{"compound": "titanium silicide TiSi2", "space_group": "Fddd, No. 70", "system": "randomly distributed Sn_Si substitutional defects, 6.2 per 100 lattice sites, or 9% of the Si sites", "method": "r²SCAN on PBEsol geometries", "density of states at the Fermi level [states/(eV atom)]": 0.36}
{"compound": "tungsten carbide WC", "space_group": "P-6m2, No. 187", "system": "diffusion of interstitial He, at the highest saddle for diffusion in three dimensions, He next to 1 C and 2 W, host C displaced off the lattice sites", "method": "r2SCAN", "remark": "rough, from a coarse k-mesh", "relaxation volume [Å³]": 6.4}
{"compound": "ZrSi2", "space_group": "Cmcm", "system": "Sc migration by the vacancy mechanism, on Zr's site, paired with a vacancy of Zr, axes c < a < b", "method": "RPBE on r²SCAN geometries", "remark": "not checked against measurements; activation energies built on it missed their lab check", "migration barrier Em (∥ [100]) [eV]": 4.81, "upper estimate of the hopping barrier for two-dimensional migration within the (010) plane [eV]": 4.88, "upper bound on the migration barrier for three-dimensional diffusion [eV]": 5.14, "maximum saddle-point energy of the dopant-moving jumps, with the lowest dopant–vacancy pair as zero [eV]": 4.66}
{"compound": "N in place of O near the interface of amorphous SiO2 atop amorphous InGaZnO4 in model 2", "system": "3.5 Å into the amorphous InGaZnO4 from interface 2", "method": "r2SCAN", "remark": "one site in one model; shallow levels aren't counted; a charge that is stable in HSE06 wasn't tried in r2SCAN", "stable charge state at the a-InGaZnO4 VBM [e]": 0.00, "thermodynamically stable charge state for EF at the a-InGaZnO4 CBM [e]": -1}
{"compound": "film of HfO2 on SiO2-covered Si(001)", "system": "Hf atom (bonded to 8 O at 2.08 to 2.46 Å; 2.1 Å into the amorphous HfO2 from the SiO2/HfO2 interface nearest the channel's upper face) in a stack", "method": "HSE06 ΔSCF", "remark": "atoms' shifts narrowly missed their lab check; one small model of the interface; a final state kept from drawing electrons into an empty level; the frozen core made Hf's shifts 21% too large in test molecules", "Hf 4f chemical shift from the average binding energy in the bulk-like region of the amorphous HfO2 [eV]": 0.35}
{"compound": "hydroxylated (0001) surface of α-Al2O3 with a bridging OH density of 15.3 nm⁻²", "system": "O atom (in C4H10O2Si; bonded to C and Si; accepting an H bond from O; one of 2 alike) of the adsorbed product of the step O-H* + O-Si(OEt)3* → (O)2Si(OEt)2* + EtOH (earlier: Si(OEt)4 binds at O-H and loses OEt as EtOH), coverage 0.73 per nm²", "method": "PBEsol ΔSCF on r²SCAN+rVV10 geometries", "remark": "its lab check passed, but had no case like this; the product may have lower forms", "O 1s binding energy (referenced to the vacuum level of the adsorbate-free surface, calibrated to one measured line) [eV]": 536.73, "ΔEB(O 1s) relative to the substrate line [eV]": 2.39}
{"compound": "a-In-Ga-O (cation ratio In:Ga = 1:5)", "system": "O atom (bonded to 1 In and 2 Ga; 3.99 Å from the defect) at interstitial H (charge -1; as H on metal; nearest metals Ga at 1.5 Å, Ga at 2.6 Å, Ga at 2.7 Å, In at 2.8 Å and Ga at 3.1 Å)", "method": "r2SCAN", "remark": "not checked against measurements; a learned potential made the glass; usually not the lowest form at this charge; includes a lasting rearrangement of the glass; without the cell's charged background, about 0.2 eV higher per unit of positive charge; with the core hole its sign may differ", "O 1s BE shift (initial state only) vs. mean O BE of the defect-free film [eV]": -0.49, "initial-state O 1s core-level binding energy shift relative to the same atom in the defect-free structure [eV]": -0.20}
{"compound": "added oxygen atom in amorphous Ta50Si20N30", "system": "mean over cells, without zero-point energy", "method": "PBEsol on rescaled r²SCAN geometries", "remark": "not checked against measurements; a most stable site has a host atom moved to another place, and a lower one may have been missed; the glass itself settled at a site, which makes this unsure; a site's energy may be too low, if the glass itself settled; for H in metallic glasses such barriers are mostly above the measured ones; a learned potential made the glass", "activation energy for diffusion [eV]": 2.63}
{"compound": "splitting of the germanium model compound GeH(GeH3)(OH)-GeH3 at the Ge-Ge bond by the NH2O⁻ anion in water", "system": "3 further explicit waters, etchant at 1 mol/L, associative path", "method": "ωB97M-V/C-PCM//B3LYP-D4", "remark": "this method missed its lab check; the vibrations don't confirm a saddle", "G_rel of the second TS (Ge–Ge bond rupture, 25 °C, zero at the isolated reactants) [kJ/mol]": 47.3}
{"compound": "interstitial O close to the a-Al2O3/(-201)-oriented β-Ga2O3 interface", "system": "4.2 Å into the β-Ga2O3 from interface 1, bonded to 2 O at charge +2, bonded to 3 Ga at charge -2", "method": "r2SCAN", "remark": "one site in one model; its depth differs with its charge; the same calculation in HSE06 missed its lab check", "(+1/0) trap energy level above the β-Ga2O3 valence band (ET − EV) [eV]": 0.64}
{"compound": "CF2/amorphous HfO2 adsorption system with a bare substrate", "system": "coverage 0.84 per nm², reacted: split into CF (on Hf and O) and F (on Hf), 1 C-F bond opened", "method": "r²SCAN+rVV10", "remark": "not checked against measurements; one small patch, and a learned potential made the glass; other products may be lower", "reactive chemisorption energy, gas-phase reference (negative = exothermic) [eV]": -4.06}
{"compound": "gaseous SI2", "system": "name: sulfur diiodide", "method": "binary-encounter-Bethe (BEB) theory on G0W0 levels//ωB97X-D3(BJ)", "remark": "not checked against measurements", "total EI cross section (10 eV) [Å²]": 0.304, "total EI cross section (12 eV) [Å²]": 1.78, "total EI cross section (15 eV) [Å²]": 4.59, "total EI cross section (20 eV) [Å²]": 8.37, "total EI cross section (30 eV) [Å²]": 12.7, "total EI cross section (50 eV) [Å²]": 15.0}
{"compound": "hexagonal La2O3", "system": "N atom occupying an O lattice site, net spin 1 μB at charge 0 and 0 μB at charge -1", "method": "r2SCAN", "remark": "such barriers missed their lab check, and real ones can be far lower", "classical electron-capture energy barrier from the crossing of the configuration-coordinate curves, initial charge 0 [eV]": 0.99, "Marcus barrier for electron capture in charge state 0 [eV]": 1.02}
{"compound": "elementary step Si2H6(ads) + Br(ads) → SiH3SiH2(ads) + HBr(ads) on tetragonal MoSi2(110) (Mo/Si termination)", "method": "RPBE//rev-vdW-DF2", "remark": "not checked against measurements; an adsorbate has partly split", "energy change of the surface reaction, each species adsorbed on its own [eV]": 1.00}
{"compound": "interstitial carbon near the interface between amorphous Al2O3 and the underlying amorphous InGaZn4O7", "system": "0.1 Å into the amorphous Al2O3 from interface 2, bonded to 2 O + 1 Zn at charge +3, bonded to 1 Ga + 1 O + 1 Zn at charge 0, Fermi level at the VBM of amorphous InGaZn4O7, against graphite", "method": "r2SCAN", "remark": "one site in one model; includes a wider rearrangement of the stack; the defect moves or rebonds away from this site; not checked against measurements", "defect formation energy in charge state +2 [eV]": -1.43}
{"compound": "wurtzite ZnO", "space_group": "P63mc", "system": "Ag on Zn's site next to a vacancy of Zn, net spin 1 μB at charge 0 and 0 μB at charge -1", "method": "HSE06", "remark": "a lower electronic state was found; such values missed their lab check", "spectral width of the emission at T = 0 K (e⁻ capture, initial q = 0) [eV]": 0.44}
{"compound": "4H-SiC", "system": "defect pair of an Al atom occupying a Si lattice site and a missing C atom, on the hexagonal site of C and the quasi-cubic site of Si, net spin 1 μB at charge 0 and 0 μB at charge -1", "method": "DD-r²SCAN", "remark": "the spin is unsure; a lower electronic state was found; such barriers missed their lab check, and real ones can be far lower", "classical electron-capture energy barrier from the crossing of the configuration-coordinate curves, initial charge 0 [eV]": 0.12, "Marcus barrier for electron capture in charge state 0 [eV]": 0.04, "hole capture barrier Eb (classical, CCD, initial charge state q = -1) [eV]": 2.38, "activation barrier for capture of a hole at charge -1, Marcus model [eV]": 2.05}
{"compound": "a-In-Ga-O (cation ratio In:Ga = 1:2)", "system": "Ga atom (bonded to 5 O; 1.99 Å from the defect) at an O vacancy with one H 3.4 Å away (charge +1; as H on metal; the missing O was bonded to 1 In and 3 Ga; the metals nearest to the vacant site are Ga at 1.8 Å, Ga at 2.0 Å, Ga at 2.2 Å, In at 2.7 Å and Ga at 3.3 Å)", "method": "r2SCAN", "remark": "such values missed their lab check; a learned potential made the glass; the sign means little, as η is near 1", "NQCC C_Q for Ga-71 [MHz]": -25.1, "η (EFG)": 0.97}
{"compound": "isolated Au_ad on Ti(0001) (biaxial tension, ε = 3%)", "method": "PBEsol", "nearest-neighbor Ti distance at the lowest-energy site [angstrom]": 2.60, "height above the topmost atom of the clean surface at the most stable adsorption site [angstrom]": 1.88, "absolute value of the Hirshfeld-projected spin moment on the adatom, most stable site [μ_B]": 0.02}
{"compound": "bare W(110)", "system": "surface W atom (bonded to 10 W, and to W of the adsorbate; level with the adsorbate-free surface's top heavy atom; one of 2 alike) beside the adsorbed product of the step WF4* → WF3* + F* (earlier: WF6 dissociates at its bond to F, then the fragment gives F to the face), coverage 0.88 per nm²", "method": "r²SCAN on r²SCAN+rVV10 geometries", "remark": "the product may have lower forms", "W Bader charge (ground state) [e]": 0.01, "net Bader charge of the core-ionized tungsten atom, core-hole charge included [e]": -0.64}
{"compound": "HCHO* dissociation to CH2* + O* on CH2CHCH2/Ru(0001) with 2.9 CH2CHCH2 species/nm²", "system": "1.02 nm² cell", "method": "r²SCAN+rVV10//rev-vdW-DF2", "remark": "not checked against measurements", "energy change of the surface reaction, each species adsorbed on its own [eV]": -1.08}
{"compound": "amorphous In-Ga-Zn oxide (In:Ga:Zn = 3:2:1)", "system": "In atom (bonded to 5 O; 3.61 Å from the defect) at an O vacancy holding two H (charge +2; as one H on metal and a hydroxyl; the missing O was bonded to 1 In, 1 Ga and 1 Zn; nearest metals Zn at 1.9 Å, Ga at 1.9 Å, In at 2.3 Å, Ga at 3.3 Å and In at 3.7 Å)", "method": "LAK on r²SCAN geometries", "remark": "such values missed their lab check, which had only other elements; a learned potential made the glass", "¹¹⁵In quadrupole coupling C_Q (eQV_zz/h) [MHz]": 174}
{"compound": "zinc-blende GaAs", "system": "vanadium atom occupying a Ga lattice site, charge -1, spin 3/2, about C3v symmetry, nucleus: As with 4 Ga at 2.44 to 2.45 Å, 6.31 Å from the atom with the most spin, mean of 3 alike", "method": "r²SCAN on HSE06 geometries", "∫(ρ↑ − ρ↓) dV over the atom's Voronoi cell [electrons]": 0.012}
{"compound": "indium gallium zinc oxide InGaZnO4", "space_group": "P2/m, No. 10", "system": "defect pair of a N atom occupying an O lattice site and a Zn-on-Ga antisite, with its cations ordered, on the O site with 2 Ga + 2 Zn neighbours at a mean 1.99 Å, net spin 2 μB at charge +2 and 1 μB at charge +1, in a metastable form at charge +2", "method": "DD-r²SCAN", "remark": "one charge is never the lowest (negative U); such values missed their lab check", "vertical emission energy for radiative capture of an electron by the defect in charge state +2 [eV]": 0.82, "E_opt (vertical), electron photoionization to the conduction band from charge +1 [eV]": 3.70, "vertical PL energy, valence band hole captured by the defect at q = +1 [eV]": 0.38, "vertical absorption energy for exciting a valence band electron to the defect at charge +2 [eV]": 3.26}